Computed values

crystal	case	theory	remark	result
ligand exchange reaction [Pd(H2O)4]²⁺ + C2H3N3 → [Pd(C2H3N3)(H2O)3]²⁺ + H2O in water	ligand, in any protonation state: 1,2,4-triazole	LC-ωPBE-D3(BJ)/SMD//B3LYP-D4 with no outer waters	the same calculation in ωB97M-V/SMD missed its lab check; the method's mean absolute error on like measurements is 8.8 log units	log K for binding at 25 °C 11.5
Ni(NO3)2(H2O)4(aq) + NO3⁻ = Ni(NO3)3(H2O)3⁻ + H2O	ligand, in any protonation state: nitrate	ωB97M-V/SMD//B3LYP-D4 with 12 explicit outer waters	this method missed its lab check; the method's mean absolute error on like measurements is 1.8 log units	log K for binding at 25 °C -1.7; standard reaction Gibbs energy at 25 °C 10.0 kJ mol⁻¹
ligand exchange reaction [Zn(H2O)6]²⁺ + C2H3N → [Zn(C2H3N)(H2O)5]²⁺ + H2O in water	ligand, in any protonation state: acetonitrile	r²SCAN-D4/SMD//B3LYP-D4 with no outer waters	the same calculation in ωB97M-V/SMD missed its lab check; the method's mean absolute error on like measurements is 8.8 log units	log K for binding at 25 °C -0.4
ligand exchange reaction [Pt(H2O)4]²⁺ + C2H3N3 → [Pt(C2H3N3)(H2O)3]²⁺ + H2O in water	ligand, in any protonation state: 1,2,4-triazole	r²SCAN-D4/SMD//B3LYP-D4 with no outer waters	the same calculation in ωB97M-V/SMD missed its lab check; the method's mean absolute error on like measurements is 8.8 log units	log K for binding at 25 °C 13.4
aqueous ligand exchange [In(H2O)6]³⁺ + C4H5NO4²⁻ → [In(C4H5NO4)(H2O)4]⁺ + 2 H2O	ligand, in any protonation state: iminodiacetate	ωB97M-V/SMD//B3LYP-D4 with no outer waters	this method missed its lab check; the method's mean absolute error on like measurements is 8.1 log units	log K for binding at 25 °C 28.6; standard reaction Gibbs energy at 25 °C -163.0 kJ mol⁻¹
aqueous equilibrium [TeF5]⁻ + F⁻ ⇌ [TeF6]²⁻	-	r²SCAN-D4/SMD//B3LYP-D4 with no outer waters	the same calculation in ωB97M-V/SMD missed its lab check; the method's mean absolute error on like measurements is 8.8 log units	log K for binding at 25 °C -0.6
the aqueous equilibrium [Pd(H2O)4]²⁺ + C6H4N3⁻ ⇌ [Pd(C6H4N3)(H2O)3]⁺ + H2O	ligand, in any protonation state: benzotriazole	ωB97M-V/SMD//B3LYP-D4 with 12 explicit outer waters	this method missed its lab check; the method's mean absolute error on like measurements is 1.8 log units; a structure keeps a stray imaginary mode	log K for binding at 25 °C 11.8; standard reaction Gibbs energy at 25 °C -67.4 kJ mol⁻¹
solution-phase equilibrium NO3⁻ + [Ga(NO3)(H2O)5]²⁺ ⇌ [Ga(NO3)2(H2O)4]⁺ + H2O (solvent: water)	ligand, in any protonation state: nitrate	ωB97M-V/SMD//B3LYP-D4 with 12 explicit outer waters plus a DLPNO-CCSD(T) correction found without them	the same calculation in ωB97M-V/SMD missed its lab check; the method's mean absolute error on like measurements is 2.3 log units	log K for binding at 25 °C 1.4
[Hg(H2O)6]²⁺ + C3H2O4²⁻ = [Hg(C3H3O4)(OH)(H2O)2] + 3 H2O (aqueous)	ligand, in any protonation state: malonate	PBE0-D3(BJ)/SMD//B3LYP-D4 with no outer waters	the same calculation in ωB97M-V/SMD missed its lab check; the method's mean absolute error on like measurements is 8.8 log units	log K for binding at 25 °C 19.2
aqueous-phase ligand substitution [Al(C2H5NO2)(OH)(H2O)4]²⁺ + C2H4NO2⁻ → [Al(C2H4NO2)2(H2O)2]⁺ + 3 H2O	ligand, in any protonation state: glycinate	PBE0-D3(BJ)/SMD//B3LYP-D4 with no outer waters	the same calculation in ωB97M-V/SMD missed its lab check; the method's mean absolute error on like measurements is 8.8 log units	log K for binding at 25 °C 18.7
aqueous-phase complex formation equilibrium [Ga(H2O)6]³⁺ + CHN4⁻ ⇄ [Ga(CHN4)(H2O)5]²⁺ + H2O	ligand, in any protonation state: tetrazolate	ωB97M-V/SMD//B3LYP-D4 with 12 explicit outer waters plus a DLPNO-CCSD(T) correction found without them	the same calculation in ωB97M-V/SMD missed its lab check; the method's mean absolute error on like measurements is 2.3 log units	log K for binding at 25 °C 4.4
[Cu(H2O)6]²⁺ + CO3²⁻ = [Cu(CO3)(H2O)4] + 2 H2O (aqueous)	ligand, in any protonation state: carbonate	LC-ωPBE-D3(BJ)/SMD//B3LYP-D4 with no outer waters	the same calculation in ωB97M-V/SMD missed its lab check; the method's mean absolute error on like measurements is 8.8 log units	log K for binding at 25 °C 23.6
[Mn(H2O)6]²⁺ + Cl⁻ = [MnCl(H2O)5]⁺ + H2O in aqueous solution	-	ωB97M-V/C-PCM//B3LYP-D4 with no outer waters	the same calculation in ωB97M-V/SMD missed its lab check	log K for binding at 25 °C 7.4
ligand exchange reaction [Mn(H2O)6]²⁺ + NH2OH → [Mn(NH2OH)(H2O)5]²⁺ + H2O in water	ligand, in any protonation state: hydroxylamine	r²SCAN-D4/SMD//B3LYP-D4 with 12 explicit outer waters	the same calculation in ωB97M-V/SMD missed its lab check; the method's mean absolute error on like measurements is 1.9 log units	log K for binding at 25 °C 2.9
solution-phase equilibrium C2H3N4⁻ + [Co(H2O)6]²⁺ ⇌ [Co(C2H3N4)(H2O)5]⁺ + H2O (solvent: water)	ligand, in any protonation state: 3-amino-1,2,4-triazole	ωB97M-V/C-PCM//B3LYP-D4 with no outer waters	the same calculation in ωB97M-V/SMD missed its lab check	log K for binding at 25 °C 13.5
the aqueous equilibrium [AgI(H2O)] + I⁻ ⇌ [AgI2]⁻ + H2O	-	r²SCAN-D4/SMD//B3LYP-D4 with no outer waters	the same calculation in ωB97M-V/SMD missed its lab check; the method's mean absolute error on like measurements is 8.8 log units	log K for binding at 25 °C 10.5
formation of [Au(C6H5N3)(H2O)]⁺ from [Au(H2O)2]⁺ and C6H5N3 in aqueous solution with release of H2O	ligand, in any protonation state: benzotriazole	r²SCAN-D4/SMD//B3LYP-D4 with no outer waters	the same calculation in ωB97M-V/SMD missed its lab check; the method's mean absolute error on like measurements is 8.8 log units	log K for binding at 25 °C 11.2
solution-phase equilibrium NCS⁻ + [Zn(H2O)6]²⁺ ⇌ [Zn(NCS)(H2O)5]⁺ + H2O (solvent: water)	ligand, in any protonation state: thiocyanate	ωB97M-V/SMD//B3LYP-D4 with no outer waters	this method missed its lab check; the method's mean absolute error on like measurements is 8.1 log units	log K for binding at 25 °C 5.1; standard reaction Gibbs energy at 25 °C -29.3 kJ mol⁻¹
aqueous equilibrium [GaCl5]²⁻ + Cl⁻ ⇌ [GaCl6]³⁻	-	PBE0-D3(BJ)/SMD//B3LYP-D4 with 12 explicit outer waters	the same calculation in ωB97M-V/SMD missed its lab check; the method's mean absolute error on like measurements is 2.2 log units; a species often fell apart among outer waters	log K for binding at 25 °C -10.2
solution-phase equilibrium NO3⁻ + [Fe(NO3)(H2O)5]²⁺ ⇌ [Fe(NO3)2(H2O)4]⁺ + H2O (solvent: water)	ligand, in any protonation state: nitrate	r²SCAN-D4/SMD//B3LYP-D4 with no outer waters	the same calculation in ωB97M-V/SMD missed its lab check; the method's mean absolute error on like measurements is 8.8 log units	log K for binding at 25 °C 2.5
aqueous equilibrium [Ce(H2O)8]³⁺ + NO3⁻ ⇌ [Ce(NO3)(H2O)8]²⁺	ligand, in any protonation state: nitrate	r²SCAN-D4/SMD//B3LYP-D4 with no outer waters	the same calculation in ωB97M-V/SMD missed its lab check; the method's mean absolute error on like measurements is 8.8 log units; Ce's f orbital was held fixed, which can move it by several kJ/mol	log K for binding at 25 °C 1.7
the aqueous equilibrium [Ni(H2O)6]²⁺ + C7H6N2 ⇌ [Ni(C7H6N2)(H2O)5]²⁺ + H2O	ligand, in any protonation state: benzimidazole	LC-ωPBE-D3(BJ)/SMD//B3LYP-D4 with no outer waters	the same calculation in ωB97M-V/SMD missed its lab check; the method's mean absolute error on like measurements is 8.8 log units	log K for binding at 25 °C 5.3
binding of C2O4²⁻ to [Ag(H2O)4]⁺ in water to give [Ag(C2O4)(H2O)2]⁻ and 2 H2O	ligand, in any protonation state: oxalate	PBE0-D3(BJ)/SMD//B3LYP-D4 with 12 explicit outer waters	the same calculation in ωB97M-V/SMD missed its lab check; the method's mean absolute error on like measurements is 2.2 log units	log K for binding at 25 °C -0.2
ligand exchange reaction [Ru(H2O)6]²⁺ + NH2OH → [Ru(NH2OH)(H2O)5]²⁺ + H2O in water	ligand, in any protonation state: hydroxylamine	ωB97M-V/C-PCM//B3LYP-D4 with no outer waters	the same calculation in ωB97M-V/SMD missed its lab check	log K for binding at 25 °C 8.8